First-principles data

| compound | space group | method | net spin moment [Bohr magnetons per atom] |
|---|---|---|---|
| CaZnSn2 | P3m1 | r2SCAN meta-GGA | 0.00 |